orthorhombic NaSnI₃ in #36 / r²SCAN+rVV10 / lowest optical phonon frequency at Γ (imaginary shown as negative): 25.79 1/cm
monoclinic RbK₃Zn₂As₂H₂ in #6, -1.2% uniaxial strain parallel to [001] / HSE06 / calculated band gap: 2.4 eV
HfMoSi in Fmmm / r²SCAN / calculated band gap: 0.0 eV
tetragonal Ba₂TaSnO₆ in #123, under an applied pressure of 4 GPa / r²SCAN / density of states within about 0.2 eV of the Fermi energy: 0.156 states/eV per atom
monoclinic MgZn₃SSe₃ in #8 / r²SCAN50+SOC / volume: 23 Å3/atom
cubic NbCoSi in #216 / PET-OMat-S (machine-learned potential) / volume: 15 Å3/atom
tetragonal AgCaSbO₄ in #82 / r²SCAN (remark: doubtful: two programs disagree under PBEsol) / c-axis lattice parameter: 8.149 Å
rhombohedral Cd₃ZnSe₄ in #160, cell parameters taken from Cd₃ZnS₄ / DD-RSH-CAM / calculated smallest direct gap: 2.457 eV
trigonal LaSnSbSe₆ in #149 / HSE06 / calculated band gap: 0.8 eV
Ti2Sn3S10 in P-3m1 / HSE06+D3(BJ) / conduction-band effective mass: 0.80 mₑ
tetragonal Tl₂ZnF₄ in #139, cell parameters taken from K₂ZnF₄ / HSE06 / calculated band gap: 4.6 eV
tetragonal Ag₂SbAlTe₄ in #82 / PBEsol / orientationally averaged effective hole mass (harmonic average): 0.410 mₑ
rhombohedral CuAlTe₂ in #160, +4.5% uniaxial strain parallel to [1-100] / PBEsol / volume: 27 Å3/atom
cubic NbNiCo₄ in #216, cell parameters taken from NbRhCo₄ / WC / calculated band gap: 0.0 eV
tetragonal Na₂InGaSe₄ in #121 / PET-MAD-S 1.6 (machine-learned potential) / lowest optical phonon frequency at Γ (imaginary shown as negative): 53.08 1/cm
trigonal Co₂SnSi₂ in #164, cell parameters taken from Co₂AlSi₂ / r²SCAN-L / density of states within about 0.2 eV of the Fermi energy: 0.352 states/eV per atom
La4Sc in R-3m, at 2 GPa / HSE06 / calculated band gap: 0.0 eV
AuAlS2 in P2/c, +2.25% uniaxial strain along [001] / PBEsol (remark: without LO-TO splitting) / highest optical phonon frequency at Γ: 437 1/cm
orthorhombic YPd in #63, cell parameters taken from YNi / MS-B86bl / density of states within about 0.2 eV of the Fermi energy: 0.667 states/eV per atom / average electron speed at the Fermi level: 4.552 10⁵ m/s
hexagonal SrHSCl in #186 / r²SCAN (remark: doubtful: it relaxed to a cell whose proportions differ from the given one's by over 8%; without LO-TO splitting) / highest optical phonon frequency at Γ: 2727 1/cm
Ga3Al2P4N in R3m / HSE06 / volume: 19 Å3/atom
HfZrO4 in Pc / PET-OMat-S+D3(BJ) (machine-learned potential) / volume: 11 Å3/atom
trigonal AsTe₂ in #164 / r²SCAN / cell length a: 4.205 Å / c-axis lattice parameter: 5.485 Å / theoretical density: 6.527 g/cm3 / average distance from each atom to its closest neighbor: 2.936 Å
Ag2MgHgF6 in R-3 / PBEsol / formation enthalpy: -1.8 eV per atom